Q: What does r2SCAN with HSE06 band edges give for an As monovacancy (VAs) in As4BeSi2Zn (No. 82)?
A: The ε(0/1+) − Ev is 0.57 eV, the donor ionization energy (0/1+) is 1.19 eV, the acceptor ionization energy (1-/0) is 0.72 eV and the Ec − ε(1-/0) is 1.04 eV.

Task: estimate the DD-RSH-CAM result for antisite Mg on the Zn sublattice (MgZn) in MgS3Zn2 (No. 44) (remark: further charges may be stable).
Answer: ε(0/2+) − Ev 0.11 eV and Ec − ε(0/2+) 4.42 eV

Q: What does r²SCAN give for the (10-10) N2OTi6 surface (No. 162) (half a plane of Ti2O termination above Ti2N)?
A: The E_vac − EF is 3.21 eV.

Q: What does r2SCAN+rVV10 give for the (100) silicon disulfide surface (No. 14) (S termination above S and Si, from the bulk band edges)?
A: The CBM depth below vacuum is 3.39 eV.

Q: What does r²SCAN give for the lanthanum–yttrium anti-site defect pair in LaO6Y3 (No. 206) (charge: 0)?
A: The E_f (close antisite pair) is -0.14 eV.

Task: estimate the r²SCAN result for the (001) BaO6PV surface (No. 14) (O termination above BaV, from the bulk band edges).
Answer: valence band maximum below the vacuum level 7.39 eV

Q: What does r2SCAN with HSE06 band edges give for a Fe dopant on a Cd site (FeCd) in BiBrCdS2 (No. 12) (site 2a at 0 0 0, in the growth that favours it most)?
A: The formation energy at the VBM for charge state +4 is -2.15 eV, the formation energy at the VBM for charge state +3 is -1.49 eV, the formation energy at the VBM for charge state +2 is -1.10 eV, the formation energy at the VBM for charge state +1 is -0.79 eV, the formation energy at the VBM for charge state 0 is 0.38 eV and the formation energy at the VBM for charge state -1 is 2.84 eV.

Q: What does r2SCAN+U+rVV10 give for the (100) surface of Mn(SO4)2 (C2/m) (ending in O over S, O and 2 O)?
A: The outward relaxation of surface O atoms relative to the slab center is 0.03 Å.

Task: estimate the r²SCAN result for the (001) GeKLi3O4 surface (No. 2) (O termination above O and Li, from the bulk band edges).
Answer: valence band maximum below the vacuum level 6.08 eV

Q: What does r²SCAN give for the (0001) Ni4O8Zn surface (No. 166) (Zn termination above 4 O and, on the other side, 4 O termination above 4 Ni)?
A: The mean surface energy γ is 1.00 J/m² and the directionally averaged mean tensile surface stress f is -0.1 N/m.

Task: estimate the r2SCAN+U result for Mg6O8V (No. 225).
Answer: distance to the convex hull 25 meV/atom and theoretical density 3.64 g/cc

Task: estimate the r2SCAN+rVV10 result for the (100) ordered Hg0.4Cd0.4Zn0.2Se surface (No. 119) (Hg2Cd2ZnSe5 termination above Hg2Cd2ZnSe5, from the bulk band edges).
Answer: CBM depth below vacuum 5.39 eV